crystal & symmetry & system & theory & remark & result \\
\hline
tetragonal Ti$_{2}$CoPd & #123 & - & PBEsol+SOC & - & density of states within about 0.2 eV of the Fermi level 1.231 states/eV per atom \\
TiTaIrNi5 & Pmm2 & -1.5% biaxial strain in the (010) plane & mBEEF & doubtful: the average over energy may be far from the value at the Fermi level itself, and can even change the other way & density of states within about 0.2 eV of the Fermi level 0.323 states/eV per atom \\
tetragonal Mn$_{2}$FeSn & #123 & constrained to the Mn$_{2}$FeGe lattice & PBEsol & - & density of states within about 0.2 eV of the Fermi level 0.649 states/eV per atom; mean Fermi velocity 2.926 10⁵ m/s; spin polarisation near the Fermi level 23.20 %; largest spin moment on one atom 1.919 μB; magnetocrystalline anisotropy (positive for an easy axis) 0.048 meV/atom; magnetocrystalline anisotropy per volume (positive for an easy axis) 0.662 MJ/m³ \\
trigonal CoCu$_{2}$ & #164 & -3% equibiaxial strain in (0001) & LDA & - & density of states within about 0.2 eV of the Fermi level 0.810 states/eV per atom; mean Fermi velocity 3.726 10⁵ m/s; spin polarisation near the Fermi level -45.88 %; largest spin moment on one atom 1.310 μB; magnetocrystalline anisotropy (positive for an easy axis) 0.012 meV/atom; magnetocrystalline anisotropy per volume (positive for an easy axis) 0.180 MJ/m³ \\
monoclinic Ca$_{3}$Ag$_{4}$In$_{2}$ & #12 & [100] axis strained uniaxially by +2.4% & PBEsol & - & density of states within about 0.2 eV of the Fermi level 0.585 states/eV per atom; energy relative to the unstrained cell 1.574 meV/atom; uniaxial stress, positive in tension 0.692 GPa \\
hexagonal Ti$_{2}$PtCuAl$_{2}$ & #187 & -2.4% [1$\bar{1}$00] uniaxial strain, lateral dimensions fixed & optB86b-vdW & - & density of states within about 0.2 eV of the Fermi level 0.887 states/eV per atom \\
PdAu & R-3m & -1.5% biaxial strain in the (11-20) plane & r2SCAN & - & density of states within about 0.2 eV of the Fermi level 0.641 states/eV per atom; mean Fermi velocity 5.053 10⁵ m/s; energy relative to the unstrained cell 4.964 meV/atom; mean in-plane stress, positive in tension -3.293 GPa \\
Ba2Ag4CuGe3 & P-4m2 & +1.5% biaxial strain in the (001) plane, other dimensions held & r2SCAN & doubtful & density of states within about 0.2 eV of the Fermi level 0.407 states/eV per atom \\
tetragonal LaCuZnGe$_{2}$ & #119 & - & WC & - & density of states within about 0.2 eV of the Fermi level 0.428 states/eV per atom \\
trigonal BaYCu$_{2}$Si$_{2}$ & #164 & constrained to the BaYCu$_{2}$Ge$_{2}$ lattice & r2SCAN & - & density of states within about 0.2 eV of the Fermi level 0.439 states/eV per atom \\
cubic Au$_{2}$Si & #225 & - & HSE06 & - & density of states within about 0.2 eV of the Fermi level 0.304 states/eV per atom; mean Fermi velocity 13.88 10⁵ m/s \\
monoclinic Y$_{2}$Co$_{2}$CIn$_{2}$ & #12 & - & r2SCAN & - & density of states within about 0.2 eV of the Fermi level 0.572 states/eV per atom \\